{"formula": "Cu2GaSe3", "sg": "Imm2", "xc": "r²SCAN", "states at the Fermi level [per eV per atom]": 0.50}